DFT results

| crystal | system | method | remark | result |
|---|---|---|---|---|
| clean Si(100) p(2×2) with buckled dimers | reaction Si(OEt)4 → Si(OEt)3* + OEt* (dissociative adsorption), A_cell = 1.18 nm² | r²SCAN+rVV10 | - | length of the new Si-Si bond in the product 2.35 Å; length of the new oxygen–silicon bond in the reaction product 1.66 angstrom |
| Sc-doped monoclinic ZrO2 (P21/c) with 6.25% of cation sites doped, charge-compensating O vacancies on 1.56% of O sites and uncompensated O vacancies on a further 3.12% | σ = 0, single SQS configuration, Zr30Sc2O61 | HSE06 on r²SCAN+rVV10 geometries | not checked against measurements | computed Eg (counting any defect levels) 1.39 eV |
| Ge–Ge bond scission in the Ge model cluster GeH2(GeH3)–GeH3 by F⁻(aq) | no further explicit waters, etchant at 1 mol/L, direct path with no adduct | ωB97M-V/C-PCM//B3LYP-D4 | this method missed its lab check; with so few waters the separated reactants lie too high, so the etchant seems too reactive | G(reactant complex) − G(separated reactants) at 25 °C 17.8 kJ/mol; free energy of the product complex with respect to the isolated reactants at 25 °C 55.3 kJ/mol |
| otherwise passivated Si(001)-(2×1):Cl surface | reaction I* + H* → HI(g) (recombinative desorption) at the two atoms of one dimer (Ge-I and Ge-H), A_cell = 2.36 nm² | RPBE//r²SCAN+rVV10 | not checked against measurements | E(separated products) − E(initial state) 1.51 eV; ΔEr to the adsorbed state, before desorption 1.36 eV; ΔE for desorption of the volatile product 0.15 eV |